Relaxed structures from a DFT study of the reaction AsH2* → AsH* + H* (decomposition of an adsorbed fragment; the group's H moves to a surface As atom that is three or more bonds from its site) at two bonded surface atoms (In-AsH2 and As-H) on otherwise clean InAs(110)

They can include metastable forms and reference structures, such as a clean host or a free molecule. Learned potentials proposed many of the starting structures, and made any amorphous part.

A slab (As31H15In30), relaxed in r2SCAN+rVV10 with the first 24 atoms held:
76
Lattice="12.9031 0 0 0 12.1652 0 0 0 25" pbc="T T F"
H 0 1.01 6
H 4.301 1.01 6
H 8.602 1.01 6
H 0 7.093 6
H 4.301 7.093 6
H 8.602 7.093 6
H 2.151 3.679 6.18
H 6.452 3.679 6.18
H 10.753 3.679 6.18
H 2.151 9.761 6.18
H 6.452 9.761 6.18
H 10.753 9.761 6.18
In 0 0 7.429
In 4.301 0 7.429
In 8.602 0 7.429
As 2.151 4.562 7.429
As 6.452 4.562 7.429
As 10.753 4.562 7.429
In 0 6.083 7.429
In 4.301 6.083 7.429
In 8.602 6.083 7.429
As 2.151 10.645 7.429
As 6.452 10.645 7.429
As 10.753 10.645 7.429
In 2.153 2.94 9.519
In 10.755 2.949 9.536
In 6.449 2.951 9.536
In 2.164 9.035 9.54
In 6.445 9.029 9.534
In 10.746 9.034 9.536
As 0.002 1.421 9.611
As 4.304 1.42 9.613
As 8.601 1.434 9.598
As 0.004 7.521 9.599
As 4.302 7.499 9.615
As 8.599 7.506 9.61
As 2.156 4.448 11.687
As 6.455 4.429 11.724
As 10.751 4.432 11.728
In 4.318 5.969 11.747
In 8.6 5.968 11.728
In 12.897 5.965 11.697
As 2.157 10.508 11.74
As 6.465 10.517 11.719
As 10.741 10.529 11.717
In 0.003 12.04 11.722
In 4.311 12.042 11.73
In 8.598 12.073 11.718
In 2.174 2.901 13.83
As -0.001 7.558 13.814
As 4.33 1.41 13.894
As 12.899 1.427 13.873
As 8.566 1.455 13.861
In 10.737 2.945 13.945
As 4.319 7.447 13.901
As 8.591 7.501 13.881
In 6.42 9.033 13.934
In 10.726 9.055 13.935
In 6.422 3.036 13.993
In 2.216 9.024 13.966
In 12.717 5.633 15.52
In 0.004 11.593 15.545
In 8.598 11.629 15.532
In 8.578 5.531 15.596
In 4.31 11.582 15.589
As 2.222 4.627 15.851
In 4.563 6.059 16.155
As 6.46 4.238 16.328
As 10.727 4.216 16.3
As 2.144 10.31 16.293
As 6.477 10.309 16.27
As 10.743 10.332 16.26
H 2.012 3.676 17.009
As 4.268 7.682 18.208
H 3.071 6.873 18.687
H 5.221 6.821 19.028

A slab (As31H15In30), relaxed in r2SCAN+rVV10 with the first 24 atoms held:
76
Lattice="12.9031 0 0 0 12.1652 0 0 0 25" pbc="T T F"
H 0 1.01 6
H 4.301 1.01 6
H 8.602 1.01 6
H 0 7.093 6
H 4.301 7.093 6
H 8.602 7.093 6
H 2.151 3.679 6.18
H 6.452 3.679 6.18
H 10.753 3.679 6.18
H 2.151 9.761 6.18
H 6.452 9.761 6.18
H 10.753 9.761 6.18
In 0 0 7.429
In 4.301 0 7.429
In 8.602 0 7.429
As 2.151 4.562 7.429
As 6.452 4.562 7.429
As 10.753 4.562 7.429
In 0 6.083 7.429
In 4.301 6.083 7.429
In 8.602 6.083 7.429
As 2.151 10.645 7.429
As 6.452 10.645 7.429
As 10.753 10.645 7.429
In 2.148 2.942 9.515
In 6.462 2.952 9.547
In 10.773 2.959 9.548
In 2.167 9.029 9.536
In 6.427 9.033 9.524
In 10.729 9.017 9.521
As 0.004 1.404 9.616
As 4.305 1.434 9.606
As 8.621 1.432 9.601
As 4.302 7.49 9.623
As 8.579 7.499 9.623
As 12.897 7.535 9.586
As 2.143 4.437 11.663
As 6.469 4.425 11.747
As 10.795 4.431 11.744
In 4.301 5.928 11.737
In 8.634 5.945 11.74
In 0.031 6.005 11.696
As 10.743 10.458 11.739
As 6.411 10.596 11.671
In 8.622 12.032 11.692
In 12.893 11.987 11.708
As 2.167 10.487 11.756
In 4.23 12.147 11.778
In 6.433 8.968 13.737
As 12.886 1.354 13.835
As 8.531 1.467 13.799
As 4.08 1.678 13.884
As 0.06 7.41 13.924
As 4.337 7.426 13.907
As 8.623 7.474 13.913
In 10.809 8.947 13.95
In 10.755 2.904 13.953
In 6.368 3.038 14.024
In 2.187 8.972 13.967
In 1.848 3.29 14.07
In 0.235 5.265 15.499
In 12.866 11.577 15.536
In 8.849 11.731 15.494
In 3.969 11.833 15.491
In 8.793 5.471 15.607
As 6.393 10.731 15.778
In 4.938 6.14 16.14
As 10.895 4.143 16.296
As 10.76 10.239 16.315
As 2.101 10.285 16.314
As 6.65 4.211 16.363
H 6.327 9.776 16.947
As 2.469 5.519 16.958
H 2.446 4.427 18.002
As 3.699 7.34 18.18
H 4.299 6.289 19.112

A slab (As31H15In30), relaxed in r2SCAN+rVV10 with the first 24 atoms held:
76
Lattice="12.9031 0 0 0 12.1652 0 0 0 25" pbc="T T F"
H 0 1.01 6
H 4.301 1.01 6
H 8.602 1.01 6
H 0 7.093 6
H 4.301 7.093 6
H 8.602 7.093 6
H 2.151 3.679 6.18
H 6.452 3.679 6.18
H 10.753 3.679 6.18
H 2.151 9.761 6.18
H 6.452 9.761 6.18
H 10.753 9.761 6.18
In 0 0 7.429
In 4.301 0 7.429
In 8.602 0 7.429
As 2.151 4.562 7.429
As 6.452 4.562 7.429
As 10.753 4.562 7.429
In 0 6.083 7.429
In 4.301 6.083 7.429
In 8.602 6.083 7.429
As 2.151 10.645 7.429
As 6.452 10.645 7.429
As 10.753 10.645 7.429
In 2.138 2.942 9.525
In 6.458 2.943 9.535
In 10.759 2.964 9.545
In 2.133 9.023 9.523
In 6.47 9.017 9.516
In 10.751 9.033 9.538
As 4.302 1.427 9.607
As 8.612 1.429 9.607
As 12.893 1.414 9.613
As 4.3 7.522 9.591
As 8.612 7.49 9.627
As 12.894 7.503 9.618
As 10.782 4.438 11.731
As 2.108 4.459 11.677
As 6.451 4.47 11.703
In 4.275 5.951 11.677
As 2.147 10.509 11.714
As 6.486 10.51 11.701
In 4.309 12.013 11.692
In 12.883 12.018 11.715
In 8.613 12.09 11.747
In 8.637 5.969 11.771
In 12.881 6.039 11.803
As 10.726 10.494 11.755
As 4.303 1.453 13.809
As 8.615 1.6 13.826
In 2.125 2.936 13.831
As 4.268 7.508 13.793
In 6.489 8.901 13.81
As 12.9 1.381 13.872
In 2.042 8.983 13.893
In 10.831 8.95 13.943
In 6.378 3.111 13.975
In 10.873 3.085 14.03
As 8.649 7.403 13.998
As 0.007 7.352 14.061
In 4.034 11.709 15.512
In 8.897 11.833 15.493
In 0.004 11.584 15.581
In 8.915 5.35 15.684
In 4.188 5.854 15.793
As 6.481 10.707 15.803
As 1.967 4.55 15.911
As 2.114 10.224 16.305
As 10.767 10.281 16.303
As 11.085 4.238 16.359
As 6.812 4.001 16.464
In 12.773 6.458 16.782
H 6.715 7.101 16.753
H 2.386 3.581 17.004
H 6.489 9.787 17.001
As 5.977 6.065 17.613

A slab (As31H15In30), relaxed in r2SCAN+rVV10 with the first 24 atoms held:
76
Lattice="12.9031 0 0 0 12.1652 0 0 0 25" pbc="T T F"
H 0 1.01 6
H 4.301 1.01 6
H 8.602 1.01 6
H 0 7.093 6
H 4.301 7.093 6
H 8.602 7.093 6
H 2.151 3.679 6.18
H 6.452 3.679 6.18
H 10.753 3.679 6.18
H 2.151 9.761 6.18
H 6.452 9.761 6.18
H 10.753 9.761 6.18
In 0 0 7.429
In 4.301 0 7.429
In 8.602 0 7.429
As 2.151 4.562 7.429
As 6.452 4.562 7.429
As 10.753 4.562 7.429
In 0 6.083 7.429
In 4.301 6.083 7.429
In 8.602 6.083 7.429
As 2.151 10.645 7.429
As 6.452 10.645 7.429
As 10.753 10.645 7.429
In 6.45 2.95 9.526
In 2.138 2.953 9.536
In 2.149 9.019 9.529
In 6.456 9.009 9.507
In 10.748 9.024 9.527
As 0 1.407 9.631
As 4.292 1.43 9.594
As 8.612 1.441 9.587
In 10.767 2.964 9.554
As 4.3 7.498 9.626
As 8.605 7.494 9.623
As 12.898 7.515 9.596
In 4.251 11.975 11.643
In 8.656 12.004 11.642
As 2.13 4.503 11.682
As 6.46 4.466 11.675
As 10.761 4.472 11.733
In 12.883 6.026 11.741
As 6.463 10.526 11.669
As 10.78 10.47 11.748
In 4.311 5.989 11.785
In 8.611 6.005 11.794
As 2.119 10.447 11.765
In 0.003 12.062 11.782
As 4.236 1.486 13.673
As 8.655 1.492 13.686
In 6.444 2.949 13.828
In 6.483 8.935 13.789
As 12.88 1.51 13.914
In 2.142 3.053 13.882
As 12.883 7.528 13.928
In 10.721 3.1 14.014
As 4.354 7.407 14.01
As 8.574 7.362 14.038
In 2.211 8.969 14.011
In 10.659 8.979 13.971
In 12.887 11.648 15.55
In 4.009 11.84 15.455
In 8.86 11.85 15.48
In 12.734 5.592 15.684
As 6.43 10.828 15.724
As 2.334 4.742 15.967
As 6.485 3.734 16.224
In 8.351 5.664 16.206
In 5.046 5.912 16.16
As 2.119 10.346 16.322
As 10.756 10.334 16.303
As 10.649 4.261 16.398
H 2.112 3.68 17.03
H 6.399 9.982 16.971
H 6.937 8.332 17.273
As 6.759 6.98 17.938
